Formula; Space group; Case; Functional; Remark; E_form [eV]
NaRhSe2; R-3m, no. 166; neutral Rh_{Na}, 28-atom simulation cell, with respect to the elemental phases; MACE-MPA-0 (machine-learned potential); -; 2.76
Ir5In3; Cmmm; neutral In vacancy (next to 4 In and 8 Ir), 32-atom cell, In-rich; DFT-HSE06; doubtful: it includes the strain energy of another functional's geometry; 2.96
TiNbC2; P4/mmm, no. 123; neutral V_{Ti}, 32-atom simulation cell, with respect to the elemental phases; DFT-r2SCAN; -; 6.59
Heusler HfNi2Al; Fm-3m; neutral Al vacancy, 32-atom cell, from the pure elements; rMS-RPBEl; doubtful: it includes the strain energy of another functional's geometry; 3.38
Mo2Ru2CN; Pm; neutral N-on-Ru antisite (next to 2 C and 1 N), 36-atom cell, from the pure elements; MACE-MPA-0 (machine-learned potential); -; 0.93
HfNbN2; Pbcm, no. 57; neutral Nb_{Hf}, 32-atom simulation cell, with respect to the elemental phases; BEEF-vdW; doubtful: it includes the strain energy of another functional's geometry; 1.18
PdAuBi6; R-3, no. 148; neutral Bi_{Au}, 32-atom simulation cell, with respect to the elemental phases; DFT-HSE06; doubtful: it includes the strain energy of another functional's geometry; 0.60
Ba2CdSb2; Cmc21; neutral Ba interstitial, 30-atom cell, from the pure elements; DFT-PBEsol; -; 0.84
LiLaC2O6; C2/c, no. 15; neutral O_{i}, 40-atom simulation cell, with respect to the elemental phases; DFT-r2SCAN; -; 1.74
CaMg5Se6; C2/m, no. 12; neutral Ca_{Mg} (site 2 of 3), 36-atom simulation cell, with respect to the elemental phases; MACE-MPA-0 (machine-learned potential); -; -1.43
K2LiSb; Cmcm; neutral K vacancy, 32-atom cell, from the pure elements; DFT-r2SCAN; -; 1.85
ordered Ga0.4Al0.6N; R3m, no. 160; neutral V_{N} (site 5 of 5), 40-atom simulation cell, with respect to the elemental phases; DFT-PBEsol; -; 5.12
MgZn6S7; R3m, no. 160; neutral V_{Zn} (site 4 of 6), 42-atom simulation cell, with respect to the elemental phases; optB86b-vdW; doubtful: it includes the strain energy of another functional's geometry; 4.16
Sr2YAgSe4; P2/m, no. 10; neutral V_{Y}, 32-atom simulation cell, with respect to the elemental phases; r²SCAN+rVV10; doubtful: it includes the strain energy of another functional's geometry; 8.05
Ca2Pd3Ag; R-3m, no. 166; neutral Ag_{Pd}, 24-atom simulation cell, with respect to the elemental phases; DFT-HSE06; doubtful: it includes the strain energy of another functional's geometry; 0.77
HfV2WO10; P4, no. 75; neutral O_{i}, 28-atom simulation cell, with respect to the elemental phases; DFT-HSE06; doubtful: it includes the strain energy of another functional's geometry; 0.65
CoPt2Al4; R-3m; neutral Al interstitial, 28-atom cell, from the pure elements; DFT-PBEsol; -; 1.56
Si4CGe3; Pmm2, no. 25; neutral V_{Si} (next to 4 Ge), 32-atom simulation cell, with respect to the elemental phases; MS0; doubtful: it includes the strain energy of another functional's geometry; 2.42
PdNi3Ga3Al; R3, no. 146; neutral V_{Al}, 32-atom simulation cell, with respect to the elemental phases; DFT-r2SCAN; -; 2.89
Sc6GeSe2S3; C2/m; neutral Se vacancy, 36-atom cell, from the pure elements; OFR2; doubtful: it includes the strain energy of another functional's geometry; 3.94
LaAuO3; P21/m, no. 11; neutral V_{O} (4-fold site), 30-atom simulation cell, with respect to the elemental phases; r²SCAN+D4; doubtful: it includes the strain energy of another functional's geometry; 2.70
Sc4Ru3In; P4/mmm; neutral Ru vacancy (site 2 of 3), 32-atom cell, from the pure elements; DFT-HSE06; doubtful: it includes the strain energy of another functional's geometry; 1.15
ScCu4Ga3O8; P2/m; neutral Cu interstitial, 32-atom cell, from the pure elements; BLYP; doubtful: it includes the strain energy of another functional's geometry; 4.16
SrPt5Sb; P-1, no. 2; neutral V_{Sr} (18-fold site), 42-atom simulation cell, with respect to the elemental phases; r²SCAN+SOC; doubtful: it includes the strain energy of another functional's geometry; 4.33
Ca5MgGa2; Fmmm, no. 69; neutral V_{Mg}, 32-atom simulation cell, with respect to the elemental phases; DFT-PBEsol; -; 0.47
ordered WS0.5Se0.5Te; P3m1, no. 156; neutral V_{Se}, 24-atom simulation cell, with respect to the elemental phases; r²SCAN+rVV10; -; 3.45
TiTaCo4Pt2; Pmm2, no. 25; neutral V_{Co} (site 3 of 4), 32-atom simulation cell, with respect to the elemental phases; MACE-MPA-0 (machine-learned potential); -; 2.04
Ni3Si4; P-1, no. 2; neutral V_{Ni} (8-fold site), nickel-rich, 35 atoms/cell; DFT-r2SCAN; -; 2.38
Sc4AuZnGa2; R-3m, no. 166; neutral Sc_{Au}, 32-atom simulation cell, with respect to the elemental phases; DFT-PBEsol; -; 2.01
ordered Mg0.375Hg0.125Zn0.5Te; P3m1, no. 156; neutral Zn_{Mg} (site 2 of 3), 48-atom simulation cell, with respect to the elemental phases; DFT-PBEsol; -; 0.82
ordered SnGe1.5Si0.5N4; Imm2, no. 44; neutral V_{N} (next to 2 Ge and 2 Sn), 28-atom simulation cell, with respect to the elemental phases; MACE-MPA-0 (machine-learned potential); -; 1.50
AuAgSb; F-43m, no. 216; neutral C_{i}, 24-atom simulation cell, with respect to the elemental phases; r²SCAN+SOC; -; 5.45